Calculated properties

Compound & Space group & System & Method & Remark & Surface energy [J/m²] \\
\hline
CuAsSe$_{2}$ & Pna2$_{1}$ & (100) surface plane, film thickness 11.4 Å & DFT-r2SCAN & doubtful: the cell's symmetry or starting geometry may have kept it from a lower structure & 0.18 \\
KIrS2 & R3m & (11-20) surface, 5.5 Å film & DFT-PBEsol & - & 0.95 \\
AuAg$_{6}$Zn$_{2}$ & C2/m & (001) surface plane, film thickness 9.5 Å & DFT (LDA) & doubtful: it includes the strain energy of another functional's geometry & 1.44 \\
Zr$_{4}$TaN$_{4}$ & I4/m & (001) surface plane, film thickness 6.9 Å & HISS & doubtful: it includes the strain energy of another functional's geometry & 1.80 \\